{"compound": "clean (0001) facet of Ru", "system": "reaction C7H15F3NSi* → CH2* + C6H13F3NSi* at a full inhibitor layer of (dimethylamino)dimethyl(3,3,3-trifluoropropyl)silane (bound by SiMe2(C2H4CF3)(NMe2) → SiC7H15NF3* + ½ H2; 1.9 per nm²), 1.57 nm² cell", "method": "optB88-vdW//r2SCAN+rVV10", "remark": "r2SCAN+rVV10 missed its lab check on layers' densities and losses", "activation energy E_a [eV]": 0.23}
{"compound": "amorphous SiO₂ with 4.1×10¹⁴ OH/cm²", "system": "reaction AlHMe2 → AlC2H6* + H* (AlHMe2 = hydridodimethylaluminium), 1.45 nm² cell", "method": "ωB97M-V//r2SCAN+rVV10", "remark": "r2SCAN+rVV10 missed its lab check on barriers; one patch of a glass that a learned potential made; the slab has a lower form", "surface reaction barrier starting from the adsorbed state [eV]": 1.09, "E_TS − E(separated reactants) [eV]": -0.17}
{"compound": "chlorinated (1̄11) surface of monoclinic HfO₂ with terminal and bridging Cl coverages of 2.3 and 6.9 nm⁻², respectively", "system": "reaction Cl* + Hf(MeCp)2Me(OMe) → Me* + Hf(MeCp)2Cl(OMe) (Hf(MeCp)2Me(OMe) = methoxo(methyl)bis(methylcyclopentadienyl)hafnium), 1.31 nm² cell", "method": "ωB97M-V//r2SCAN+rVV10", "remark": "r2SCAN+rVV10 missed its lab check on barriers; includes the strain of a crowded layer", "surface reaction barrier starting from the adsorbed state [eV]": 1.63, "E_TS − E(separated reactants) [eV]": 0.74}
{"compound": "β-Si3N4(0001) with 6.0 Si-H and 6.0 NH per nm²", "system": "reaction N-H* + Ru(EtCp)2 → N-Ru(EtCp)* + EtCpH (Ru(EtCp)2 = bis(ethylcyclopentadienyl)ruthenium), 1.50 nm² cell", "method": "HSE06-D3(BJ)//r2SCAN+rVV10", "remark": "r2SCAN+rVV10 missed its lab check on barriers", "surface reaction barrier starting from the adsorbed state [eV]": 3.26, "E_TS − E(separated reactants) [eV]": 2.33}
{"compound": "bare TiN(100) surface", "system": "reaction RuCpEt(CO)2 → Ru(C5H5)(CO)2* + Et* (RuCpEt(CO)2 = dicarbonyl(cyclopentadienyl)(ethyl)ruthenium), 1.16 nm² cell", "method": "rev-vdW-DF2//r2SCAN+rVV10", "remark": "r2SCAN+rVV10 missed its lab check on barriers; a structure isn't fully relaxed", "surface reaction barrier starting from the adsorbed state [eV]": 1.22, "E_TS − E(separated reactants) [eV]": -0.06}
{"compound": "amorphous WO₃ with an OH density of 4.1 nm⁻², as a model of native W oxide", "system": "reaction C5H13O2Si* + H2 → C5H14O2Si + H* at a full inhibitor layer of trimethoxy(propyl)silane (bound by Si(nPr)(OMe)3 + H* → SiC5H13O2* + CH4O; 2.0 per nm²), 1.46 nm² cell", "method": "r2SCAN+rVV10", "remark": "this method missed its lab check on layers' densities and losses; one patch of a glass that a learned potential made; the saddle covers only part of the step", "surface reaction barrier starting from the adsorbed state [eV]": 2.45, "E_TS − E(separated reactants) [eV]": 2.40}
{"compound": "(NH₂ + H)/Si(100)-(2×1) (1 NH₂ and 1 H per dimer, all NH₂ on the same side of the row)", "system": "reaction Mo(CO)6 → MoC6O6(NH2)* (in which the surface's Si-N bond parts, with what it took from the surface in brackets), 1.18 nm² cell", "method": "rev-vdW-DF2//r2SCAN+rVV10", "remark": "r2SCAN+rVV10 missed its lab check on barriers", "surface reaction barrier starting from the adsorbed state [eV]": 1.06, "E_TS − E(separated reactants) [eV]": 0.65}
{"compound": "amorphous Al₂O₃ with 7.2×10¹⁴ OH/cm²", "system": "reaction Ru(dmpd)2 → Ru(dmpd)* + dmpd* (Ru(dmpd)2 = bis(2,4-dimethylpentadienyl)ruthenium), 2.22 nm² cell", "method": "r2SCAN+rVV10", "remark": "this method missed its lab check on barriers; a higher saddle may lie on the way; an approximate top, which may be no true saddle; one patch of a glass that a learned potential made; other bonds change too; the slab has a lower form", "surface reaction barrier starting from the adsorbed state [eV]": 2.83, "E_TS − E(separated reactants) [eV]": 1.66}
{"compound": "clean (110) facet of W", "system": "reaction C7H18NSi* → CH2* + C6H16NSi* at a full inhibitor layer of (diethylamino)trimethylsilane (bound by SiMe3(NEt2) → SiC7H18N* + ½ H2; 2.0 per nm²), 1.48 nm² cell", "method": "RPBE//r2SCAN+rVV10", "remark": "r2SCAN+rVV10 missed its lab check on layers' densities and losses", "activation energy E_a [eV]": -0.24}
{"compound": "Si₀.₅Ge₀.₅(100) with OH on each dimer's Si and H on its Ge, on alternate sides of the row", "system": "reaction Ge-H* + MoCl5 → Ge-MoCl4* + HCl, 1.22 nm² cell", "method": "optB88-vdW//r2SCAN+rVV10", "remark": "r2SCAN+rVV10 missed its lab check on barriers; a higher saddle may lie on the way; an unconfirmed saddle; one random arrangement of the alloy", "surface reaction barrier starting from the adsorbed state [eV]": 0.90, "E_TS − E(separated reactants) [eV]": -0.79}
{"compound": "Cu(100), with half a layer of Cl in fourfold hollows (c(2×2))", "system": "reaction HfCl4 → HfCl4 (which only trades Cl with the surface, and is left with no bond to it), 1.01 nm² cell", "method": "optB88-vdW//r2SCAN+rVV10", "remark": "r2SCAN+rVV10 missed its lab check on barriers", "surface reaction barrier starting from the adsorbed state [eV]": 1.12, "E_TS − E(separated reactants) [eV]": 0.59}
{"compound": "amorphous InGaZnO4 with 6.9 OH per nm²", "system": "reaction O-H* + Ru(PhEt)(Et-chd) → O-Ru(Et-chd)(PhEt·H)* (Ru(PhEt)(Et-chd) = (1-ethyl-1,4-cyclohexadiene)(ethylbenzene)ruthenium), 1.16 nm² cell", "method": "r2SCAN+rVV10", "remark": "this method missed its lab check on barriers; a higher saddle may lie on the way; a lower path may exist; an unconfirmed saddle; crowded by its periodic images; one patch of a glass that a learned potential made; the slab has a lower form", "surface reaction barrier starting from the adsorbed state [eV]": 1.33, "E_TS − E(separated reactants) [eV]": 0.07}